Simulation summary

## MgCd4Se2Te3 (space group R3m, no. 160), (11-20) surface plane, 8.9 Å film
BEEF-vdW results
electron affinity: 4.27 eV

## Fe4Co3PtNi2 (space group Amm2, no. 38), neutral Pt vacancy (VPt), 50-atom cell, from the pure elements
N12 results
remark: doubtful: it includes the strain energy of another functional's geometry
formation energy: 2.37 eV

## NiSnTe4 (space group P2/m, no. 10)
PBEsol results
lattice constant a: 5.302 Å
lattice constant b: 4.018 Å
lattice constant c: 7.223 Å

## ScNiGa2 (space group Cmcm, no. 63), (010) surface plane, 4.7 Å film
HSE06 results
work function: 3.75 eV

## MoAlO4 (space group Cmmm, no. 65)
r2SCAN results
lattice constant a: 6.324 Å
lattice constant b: 6.609 Å
lattice constant c: 2.830 Å
density: 5.248 g/cm³
mean distance to the nearest neighbour: 1.893 Å
mean distance from Mo to its 6 nearest neighbours: 1.969 Å

## Co2GaGe2 (space group P-3m1, no. 164)
MACE-MPA-0 (machine-learned potential) results
elastic constant C44: 54.26 GPa
Poisson's ratio (Hill average): 0.319
longitudinal speed of sound in a polycrystal: 5.302 km/s
transverse speed of sound in a polycrystal: 2.735 km/s
elastic Debye temperature: 381.1 K

## Cs2Rb2OAt2 (space group I4/mmm), (100) surface, 14.2 Å film
PBEsol results
ionization energy: 2.75 eV

## GdMnSi (space group P4/nmm, no. 129), As dopant on a Si site (AsSi), 1 in 8
PBEsol results
lattice constant a: 3.895 Å
lattice constant c: 7.090 Å
mean distance from the doped site to its 4 nearest neighbours: 2.455 Å
change in volume per atom: 0.018 %